Calculated properties

When the FeCo4Ni8 (100) surface [C2/m] (11.7 Å thick film) is calculated with DFT (r2SCAN), the mean distance to the nearest neighbour is 2.415 Å, the distance between the film's outermost nuclei is 11.10 Å and the shortest distance between two atoms is 2.359 Å. When the gamma-manganese dioxide (001) surface [C2/m] (19.6 Å thick film) is calculated with hybrid DFT (HSE06) (remark: not the ground state), the mean distance to the nearest neighbour is 1.858 Å, the distance between the film's outermost nuclei is 19.57 Å and the shortest distance between two atoms is 1.801 Å. We ran DFT (r2SCAN) on a (100) slab of CoGe (cobalt monogermanide) [Pnma] (5.4 Å thick film) and found that its mean distance to the nearest neighbour is 2.440 Å, its distance between the film's outermost nuclei is 4.854 Å and its shortest distance between two atoms is 2.403 Å. When the arsenopyrite-type FeAsSe (001) surface (10.8 Å thick film) is calculated with DFT (r2SCAN), the mean distance to the nearest neighbour is 2.287 Å, the distance between the film's outermost nuclei is 9.148 Å and the shortest distance between two atoms is 2.223 Å. We ran hybrid DFT (HSE06) on a (100) slab of Pb3O4 (lead tetroxide) [Pbam] (6.8 Å thick film) and found that its mean distance to the nearest neighbour is 2.193 Å, its distance between the film's outermost nuclei is 5.527 Å and its shortest distance between two atoms is 2.112 Å. We ran hybrid DFT (HSE06) on the CdZn2STe2 (11-20) surface [P3m1] (4.2 Å thick film) and found that its mean distance to the nearest neighbour is 2.458 Å, its distance between the film's outermost nuclei is 2.707 Å and its shortest distance between two atoms is 2.278 Å. We ran DFT (PBEsol) on a (0001) slab of Fe (iron) [R-3m] (7.7 Å thick film) and found that its mean distance to the nearest neighbour is 2.362 Å, its distance between the film's outermost nuclei is 5.736 Å and its shortest distance between two atoms is 2.362 Å. When the TiNi8 (100) surface [I4/mmm] (7.4 Å thick film) is calculated with DFT (r2SCAN), the mean distance to the nearest neighbour is 2.429 Å, the distance between the film's outermost nuclei is 6.130 Å and the shortest distance between two atoms is 2.396 Å.